Computed values

LAK on r²SCAN geometries run on amorphous InGaZnO4 of low density (5.24 g/cm³), Ga atom (bonded to 4 O; 3.59 Å from the defect) at an O vacancy (charge 0; the missing O was bonded to 1 In, 1 Ga and 1 Zn; nearest metals Ga at 1.5 Å, Zn at 1.7 Å, In at 2.3 Å, Zn at 3.0 Å and Zn at 3.2 Å) (remark: such values missed their lab check; a learned potential made the glass; the structure isn't a minimum in HSE06) finished: ⁷¹Ga C_Q = -14.3 MHz
r²SCAN-D4//ωB97X-D3(BJ) run on vapor-phase elimination of atomic H from C2H5Br to give CH2BrCH2, parent molecule: bromoethane (remark: not checked against measurements) finished: dissociation energy at 0 K = 3.97 eV
r²SCAN on r²SCAN+rVV10 geometries run on uncovered (111) face of rhodium, surface Rh atom (bonded to 9 Rh, and to Cl of the adsorbate; 0.1 Å above the adsorbate-free surface's top heavy atom; one of 3 alike) beside intact adsorbed BCl3, surface coverage 1.01 nm⁻² (remark: at best metastable, as a reacted form is lower) finished: Bader charge on Rh in the ground state = 0.06 e, QTAIM charge of Rh in the presence of the core hole, including the hole's charge = -0.06 e
HSE06 on r²SCAN+rVV10 geometries run on zinc blende GaN doped with 4.17% Gd on the cation sites, fully relaxed Ga46Gd2N48 supercell, one special quasi-random structure (remark: not checked against measurements) finished: E − Ewz = 25.0 meV per formula unit
r²SCAN run on polar orthorhombic (Pca21) HfO2 with Ni on 9.38% of the cation sites and compensating vacancies on 4.69% of the O sites, stress-free, one quasi-random Hf29Ni3O61 cell (remark: not checked against measurements) finished: a lattice parameter = 5.211 angstrom, b lattice parameter = 5.024 angstrom, lattice constant c = 5.060 angstrom
r²SCAN + T-matrix and Boltzmann transport run on GaN, Be atom occupying a Ga lattice site (Be_Ga), charge state -1, free-carrier scattering neglected, defect concentration 1 × 10²⁰ cm⁻³, directionally averaged (remark: this method missed its lab check on dopants that give free carriers; the defect's scattering is probably a little low) finished: phonon thermal conductivity kph at 300 K for a Casimir length of 20 nm = 17.4 W m-1 K-1, phonon thermal conductivity kph at 300 K for a Casimir length of 100 nm = 41.6 W m-1 K-1, phonon thermal conductivity kph at 300 K for a Casimir length of 1000 nm = 89.4 W m-1 K-1
r²SCAN on r²SCAN+rVV10 geometries run on NH2/NH-terminated β-Si3N4(0001) with 6.0 NH2 nm⁻² and 6.0 NH nm⁻², surface N atom (bonded to 2 H and Si, and to Hf of the adsorbate; donating an H bond to N; level with the adsorbate-free surface's top heavy atom; one of 2 alike) beside the adsorbed product of the step Hf-N-H* + WF6 → Hf-N-WF5* + HF (earlier: HfCl4 binds at N-H and loses Cl as HCl, then NH3 replaces the grafted group's Cl with NH2, releasing HCl (three times)), surface coverage 0.67 nm⁻² (remark: the product may have lower forms) finished: Bader charge on N in the ground state = -1.64 e, QTAIM charge of N in the presence of the core hole, including the hole's charge = -1.43 e, peak-to-peak variation of the initial-state nitrogen 1s shift among like atoms = 0.11 eV
HSE run on monoclinic HfO2 in P21/c, no. 14, F–H complex (F_i–H_i), charge -1, spin 1/2, about C1 symmetry, nucleus: F with 3 Hf at 2.10 to 2.49 Å and 2 O at 2.25 Å, part of the defect, 3.45 Å from the atom with the most spin (remark: this charge is never the stable one; in a test radical the isotropic part was over 25% off the all-electron value) finished: isotropic ¹⁹F hyperfine coupling constant = 3.97 MHz, anisotropic ¹⁹F hyperfine constant b (A∥ = a + 2b) = 2.51 MHz